DFT results

Crystal	Symmetry	Functional	Remark	Computed onset above band gap [eV]	Onset of direct absorption at 10 per μm [eV]	Direct absorption at 589 nm [per μm]	Efficiency of an ideal solar cell 0.5 μm thick by direct absorption [%]
Cu₃O₆P	Cmc2₁	r2SCAN shifted to the HSE06 gap	-	0.17	2.70	0.00	8.9
PdSiS₃	C2/m	r2SCAN+rVV10 shifted to the HSE06 gap	-	0.37	3.04	0.00	7.4
lead gold fluoride (PbAuF₄)	P1̄	r2SCAN+rVV10 shifted to the HSE06 gap	-	0.00	2.80	0.00	12.2
PtTe₂F	C2/m	r2SCAN shifted to the HSE06 gap+SOC	-	0.11	1.06	43	11.6
low-temperature argyrodite Li₆AsS₅I	-	r2SCAN shifted to the HSE06 gap	-	0.86	4.00	0.00	5.6
LiPtS₂O₈	C2/m	r2SCAN shifted to the HSE06 gap	-	0.28	2.90	0.00	5.9
silver bismuth oxide (Ag₂₅Bi₃O₁₈)	P3̄	r2SCAN shifted to the HSE06 gap	-	0.12	2.87	8.6	29.1
thallium scandium telluride (TlScTe₂)	R3̄m	r2SCAN+rVV10 shifted to the HSE06 gap	-	1.19	2.21	3.2	5.2
copper tantalum vanadium selenide (Cu₆TaVSe₈)	P4̄m2	r2SCAN shifted to the HSE06 gap	-	0.45	2.45	0.13	13.9
CdPrSbO	P4/nmm	r2SCAN shifted to the HSE06 gap	4f levels left out	0.86	2.34	1.5	11.2
Ag₂BaSiSe₂S₂	C2	r2SCAN+rVV10 shifted to the HSE06 gap	-	1.25	3.39	0.00	3.7
Sr2ThZrN4	P2/m	r2SCAN shifted to the HSE06 gap	-	0.07	2.06	10	28.4
barium strontium thorium selenide (Ba₂SrThSe₇)	Imm2	r2SCAN+rVV10 shifted to the HSE06 gap	-	0.68	2.93	0.46	13.1
La₃NSe₃	Pnma	r2SCAN+rVV10 shifted to the HSE06 gap	-	0.57	2.99	0.040	11.2
EuKPSe₄	P2₁/m	r2SCAN+rVV10 shifted to the HSE06 gap	-	0.07	1.71	13	26.4
rubidium zinc phosphide (RbZn₄P₃)	P4/mmm	r2SCAN shifted to the HSE06 gap	-	1.30	3.14	0.55	12.7
CaS2	I4/mcm	r2SCAN shifted to the HSE06 gap	-	1.10	3.87	0.00	1.6
iron titanium vanadium oxide (FeTiV₄O₁₂)	C2	r2SCAN+U shifted to the HSE06 gap	-	0.16	3.01	3.5	22.6
Ca2MnAl2Si3O13	P21/m	r2SCAN+U shifted to the HSE06 gap	-	0.03	4.33	0.15	14.2
calcium ruthenium chloride (CaRuCl₆)	C2/m	r2SCAN+rVV10 shifted to the HSE06 gap	-	0.02	3.22	2.5	16.8
Ca3Sb2Te2S4	R-3m	r2SCAN shifted to the HSE06 gap+SOC	-	0.07	1.99	16	30.6
thallium chromium selenide (TlCr₅Se₈)	C2/m	r2SCAN shifted to the HSE06 gap	-	0.33	1.38	29	22.6
IrSeCl	P3m1	r2SCAN shifted to the HSE06 gap+SOC	-	0.04	2.60	0.00	17.1
PuTl₂SbSe₄	P2/m	r2SCAN+rVV10 shifted to the HSE06 gap	-	0.31	1.90	17	24.6
copper zinc rhodium fluoride (CuZnRhF₆)	P4₂nm	r2SCAN shifted to the HSE06 gap	-	0.09	1.43	42	30.1
Hg₂O₂HBr	Cmmm	r2SCAN shifted to the HSE06 gap	-	0.40	3.73	0.00	8.5
MnBrCl2	C2/m	r2SCAN+U+rVV10 shifted to the HSE06 gap	-	0.12	2.09	10	20.9
thallium protactinium vanadium sulfide (Tl₃PaV₂S₆)	C2/m	r2SCAN shifted to the HSE06 gap	-	0.18	1.79	15	28.0
thallium cadmium vanadium chloride (TlCdVCl₆)	C2/c	r2SCAN+U+rVV10 shifted to the HSE06 gap	-	0.06	4.23	0.00	7.3
cobalt protactinium telluride (CoPaTe₂)	R3m	r2SCAN+rVV10 shifted to the HSE06 gap	-	0.43	1.40	25	17.3
titanium niobium oxide (Ti₂NbO₆)	P3̄1m	r2SCAN+U shifted to the HSE06 gap	-	0.06	1.40	16	30.6
SnTa3(PO4)6	R3	r2SCAN shifted to the HSE06 gap	-	0.02	0.89	0.021	15.8